## cubic scandium trialuminide in Pm-3m, no. 221, H interstitial defect
r2SCAN results
remark: not checked against measurements
formation energy relative to that of H's most stable site (extreme Al-rich limit, where a native defect costs no energy): 0.14 eV